rhombohedral Pd3Sn2Se2 (0001) (space group R-3m) was studied in r²SCAN+rVV10, where its surface energy γ equals 0.57 J m-2.
Within r²SCAN, cubic MgCo2Sn (space group Fm-3m) is found to have a cell volume per atom of 14.4 Å³/atom.
Within HSE06, monoclinic Nd2CuTiO6 (space group P21/c) (remark: 4f levels left out) is found to have a computed VBM–CBM gap of 3.29 eV.
orthorhombic Li2CrO3 (space group Fddd) (transition: Néel) was studied in HSE06 fit to orders, Monte Carlo, where its Néel temperature TN from a fit to HSE06 energies of magnetic orderings equals 44 K.
Within r²SCAN, CoAl2 (space group P21/c) is found to have a modulus of elasticity in shear of 66 GPa and a Young's modulus (Y) of 173 GPa.
SnVO3F (space group P21) was studied in r²SCAN+rVV10, where its density equals 5.73 g/cm³, its signed distance to the hull of all other phases (positive above) equals 15 meV atom⁻¹, its crystal binding energy relative to isolated atoms equals 5.44 eV atom⁻¹ and its DOS at EF equals 0.04 per eV per atom.
Within the RPA on the spins' coupling (on r²SCAN+U's orbitals), monoclinic LiV6OF23 (space group Cm) is found to have an E_AFM − EFM (RPA) of -41 meV per magnetic atom.
C69N4 (space group R3) was studied in r²SCAN+rVV10, where its incompressibility equals 159 GPa.
The (10-1) surface of Mg3MoN4 (space group P2/c) was studied in r²SCAN, where its ionization potential (IP) equals 4.52 eV.
Within r²SCAN, orthorhombic Sc2TiSi (space group Pbcm) is found to have an enthalpy of formation of -0.53 eV atom⁻¹.
Within r²SCAN, orthorhombic ScNbO3 (space group Cmc21) is found to have a density of 5.39 g/cm³ and a crystal binding energy relative to isolated atoms of 7.03 eV atom⁻¹.
Within r²SCAN, orthorhombic SrLaTiMoO6 (1 1 1) (space group Pmmm) is found to have a surface energy γ of 1.33 J m-2.
tetragonal MgPdW2O8 (1 1 4) (space group P42/mmc) was studied in r²SCAN, where its surface energy γ equals 0.50 J m-2.
B2 PdCu was studied in OFR2, where its occupied Cu d-band center equals -1.96 eV.
Ti4W2N7 (space group P-3m1) (no spin) was studied in r²SCAN, where its cell volume per atom equals 10.3 Å³/atom.
triclinic CsBiSe3 (space group P1) (spin polarization neglected) was studied in r²SCAN, where its cell volume per atom equals 37.4 Å³/atom.